Q: What does ωB97X-D3(BJ) give for the gas-phase protolysis Pt(CH3)3Cp + CH3OH → Pt(CH3O)(CH3)3 + CpH?
A: The activation entropy ΔS‡ at 298 K and 1 bar for the singlet pathway from isolated reactants is -183.3 J/(mol K) and the ZPE(TS) − ΣZPE(isolated reactants) for the singlet path is -2.8 kJ mol⁻¹.